Simulation summary

[r²SCAN] BeCu2SnSeS3 in No. 1: electron band mass = 0.18 m₀
[PBEsol+DMFT] CaPd2Ge2 in No. 139: largest screened d-shell local moment in the paramagnetic phase = 0.018 Bohr magnetons, largest instantaneous d-shell magnetic moment = 0.712 Bohr magnetons, quasiparticle mass enhancement 1/Z = 1.012
[r²SCAN] RuRh in P-6m2: mass density = 12.45 g/cm3, avg. NN distance r_NN = 2.657 Å, lattice parameter a = 2.703 Å, lattice constant c = 4.300 Å, mean distance between the rhodium site and the 12 closest atoms = 2.680 Å
[r²SCAN] CaZrO3 in No. 161: enthalpy of formation = -3.59 eV/atom; vs lab value: CaZrO3 (Pnma): formation enthalpy = -1766.9 kJ/mol (298 K)
[PBE0] Rb4ZnAs2 in R-3m: computed smallest direct gap = 1.989 eV
[vdW-DF3-opt2] ordered P2Se0.25S0.75 in No. 8: electron band mass = 0.36 m₀
[PBEsol] Ta2NbAsP2 in No. 38, uniaxial strain ε = -2% along [001]: frequency of the lowest Γ-point optical mode (negative values denote imaginary frequencies) = 137.4 cm^-1
[LDA] MgCaO2 in Pmmn, on the lattice of MgCdO2: computed smallest direct gap = 4.262 eV
[PBEsol] MgHgZn2S4 in R3m: B_0 = 66 GPa
[HISS] Hf2TaRu in P4/mmm: computed energy band gap = 0.00 eV
[HSE06] SrPdBi2O6 in No. 146: computed smallest direct gap = 2.267 eV
[PBEsol] ZnSnSSe in No. 8: electron band mass = 0.37 m₀